First-principles data

Si(001)-(2×1):H surface (termination intact outside the sites involved), band of the umbrella of SiH3 bonded to Ge (one mode per cell) at the reacting site after the step SiH3CH3(g) → SiH3* + CH3* (at the two atoms of one dimer (bare Si and bare Ge)), 2.4 nm² cell by r2SCAN+rVV10 (remark: the product may have lower forms) -> vibrational frequency in the harmonic approximation 857 cm^-1, ω_harm (D in place of H) 632 cm^-1
Si2CN4 in Aea2, no. 41, Be dopant on a Si site by DD-RSH-CAM -> zero-phonon line (ZPL) for electron capture at q = -1 4.73 eV, relaxation energy for electron capture in charge state -1 0.83 eV, average phonon energy ⟨ħω⟩ for electron trapping at a defect of charge -1 115 meV, Huang–Rhys factor (lower bound) for electron capture in the -1 charge state 7.2, configuration-coordinate crossing-point barrier for electron capture by the -1 charge state 4.62 eV, PL peak position for radiative electron capture by the -1 charge state 3.91 eV